First-principles data

- magnesium zinc oxide (Mg2Zn3O5) (#44): GGA-PBE bulk modulus 123 GPa
- InAlO3 (Cc): GGA-PBE bulk modulus 87 GPa
- Ga3AsSbP (#8): MACE-MPA-0+D3(BJ) (machine-learned potential) bulk modulus 70 GPa
- Zn5S2Se2Te (Imm2): Stillinger-Weber (force field) bulk modulus 82 GPa
- Si3C5 (P-43m): revPBE bulk modulus 232 GPa
- Pd3PtGe2Si2 (#6): PET-OMat-S (machine-learned potential) bulk modulus 137 GPa
- Ti-Hg-Sn compound Ti2HgSn (#47): PET-OMat-S (machine-learned potential) bulk modulus 101 GPa
- cadmium mercury iodide (CdHgI4) (#115): PBE+D3 bulk modulus 14 GPa
- cubic diamond (carbon): MACE-MPA-0 (machine-learned potential) bulk modulus 359 GPa [experimental value: bulk modulus = 444 GPa (diamond, 298 K, isothermal, Reuss, from equation of state)]
- Ti5CN4 (#71): PET-OMat-S (machine-learned potential) bulk modulus 267 GPa
- RuCo2IrSi8 (Cmmm): MACE-MPA-0 (machine-learned potential) bulk modulus 169 GPa
- Bi3Ni4AsP4 (#1): PET-OMat-S (machine-learned potential) bulk modulus 98 GPa